Simulation summary

| compound | space group | system | method | EA [eV] |
|---|---|---|---|---|
| (112̄0)-oriented ZnHfSb₂ surface | R3m, No. 160 | 4.5 Å film | HSE06@PBE | 4.1 |